DFT results

compound & space group & case & theory & result \\
\hline
HgLuV & Fmm2, #42 & - & GGA-PBEsol & longest Lu–X distance (X = first-shell neighbor) 3.516 Å \\
La$_2$LuO$_6$Y & Pm, #6 & +1.6% biaxial strain in the (100) plane & GGA-PBE & longest Lu–X distance (X = first-shell neighbor) 2.712 Å; strain perpendicular to the (100) plane -1.686 % \\
InLuV & Fmm2, #42 & +1.5% biaxial strain in the (010) plane & GGA-PBEsol & longest Lu–X distance (X = first-shell neighbor) 3.652 Å; strain perpendicular to the (010) plane -0.875 % \\
LuScTa2O8 & Cm & -3% uniaxial strain along [100] & r²SCAN & longest Lu–X distance (X = first-shell neighbor) 2.438 Å; average lateral strain 0.889 % \\
LaLuO$_3$ & C2/m, #12 & -1.5% uniaxial strain along [010] & GGA-PBE & longest Lu–X distance (X = first-shell neighbor) 2.258 Å; average lateral strain 0.540 % \\
M-type LuO$_4$Ta & C2/c, #15 & -1% biaxial strain in the (010) plane & GGA-PBE & longest Lu–X distance (X = first-shell neighbor) 2.433 Å; strain perpendicular to the (010) plane 0.769 % \\
F$_2$LuNPSb & Pm, #6 & +2.4% biaxial strain in the (010) plane & GGA-PBE & longest Lu–X distance (X = first-shell neighbor) 2.265 Å; strain perpendicular to the (010) plane -0.977 % \\